Computed values

CoRh2Cd in Fm-3m; r2SCAN; rigidity modulus: 46 GPa; Young's modulus: 127 GPa
Cs₈Fe₈SnSi₁₅O₄₈ in P1, triclinic; r2SCAN+U; average volume per atom: 16.7 Å3/atom
zavaritskite (BiOF) in P4/nmm, tetragonal; r2SCAN+D4; net magnetic moment μ: 0.00 μB/atom
Al2F7 in R3m, (10-14) surface; r2SCAN (remark: may be polar); specific surface energy: 0.97 J/m^2
HfNi3 in Pm-3m, (111) surface, no spin; r2SCAN; specific surface energy: 2.15 J/m^2
Sc3Mn4Fe14In4Sn14 in Cmmm; r2SCAN; bulk modulus: 97 GPa
K₅DyO₄ in Pmmn, orthorhombic; HSE06; E_f: -1.72 eV atom⁻¹
YAu4 in I4/m; r2SCAN; average volume per atom: 19.1 Å3/atom
Ba₂La₁₄Al₄O₅Te₂ in I4/mmm, tetragonal; r2SCAN+rVV10; rigidity modulus: 33 GPa; Young's modulus: 85 GPa
AlNb4N5 in P63/mmc, neutral Nb vacancy; r2SCAN; vacancy-induced change in total magnetic moment: 0.00 Bohr magnetons
FePd7 in I4/mmm, (116) surface; r2SCAN; E_vac − E_F: 4.91 eV
NbPtAl in Cmcm, orthorhombic, neutral missing Pt atom; r2SCAN; vacancy-induced change in total magnetic moment: 0.00 Bohr magnetons
MgSeO₄·2H₂O in R3, rhombohedral; r2SCAN; rigidity modulus: 21 GPa; Young's modulus: 54 GPa
wurtzite HgS in P6₃mc, hexagonal, (10-10) face; r2SCAN (remark: on (10−10), next to Hg and S); adsorption energy ΔE_ads of H₂ dissociated into neighboring fragments, calculated with r2SCAN: 0.11 eV
Rh₃S₈ in R-3, rhombohedral; r2SCAN; average volume per atom: 16.7 Å3/atom
NbO(AsO₄) in P2₁2₁2₁, orthorhombic; HSE06; computed band-gap energy: 4.30 eV
chalcopyrite MgSnP₂; r2SCAN+rVV10; average volume per atom: 24.8 Å3/atom
Ti₂NbMo₂ReRu in Pnma, orthorhombic; r2SCAN; ρ_calc: 10.25 g/cm³; signed distance to the hull of all other phases (positive above): 16 meV atom⁻¹; cohesive energy: 6.27 eV atom⁻¹; electronic DOS g(E_F): 0.34 per eV per atom
MgFe2O4 in P2/c, (010) surface; r2SCAN; IP: 5.95 eV
orthorhombic SrSnO3 in Pnma; G0W0 with spin-orbit coupling; computed band-gap energy: 4.09 eV [measured: optical gap 4.06 eV (perovskite)]
Pr₃CBr₅ in C2/m, monoclinic, neutral missing Pr atom; r2SCAN+rVV10 (remark: 4f moments left out); vacancy-induced change in total magnetic moment: 1 Bohr magnetons
SnS₂ in I-42d, tetragonal; r2SCAN+rVV10; rigidity modulus: 11 GPa; Young's modulus: 28 GPa
SrRh₃O₆ in Cmcm, orthorhombic; r2SCAN (remark: the magnetic order is undecided); maximum local magnetic moment: 0.18 Bohr magnetons; μ_0M_s: 0.00 T; magnitude of the spin polarization at the Fermi level: 0.00 %; magnetic energy difference ΔE = E_other − E_FM (lowest-energy other order): -1 meV per magnetic atom
Te4O9 in R-3; r2SCAN+rVV10; ρ_calc: 5.99 g/cm³; signed distance to the hull of all other phases (positive above): -5 meV atom⁻¹; cohesive energy: 3.83 eV atom⁻¹ [measured: density 5.9 g/cm³ (single crystal)]